Computed values

Pb$_{2}$CdTe$_{3}$ (space group P$\bar{3}$m1, #164)
functional: GGA-PBEsol
bulk modulus: 48 GPa

C15 RbBi$_{2}$
functional: GGA-PBEsol
remark: without LO-TO splitting
top optical phonon: 91 cm-1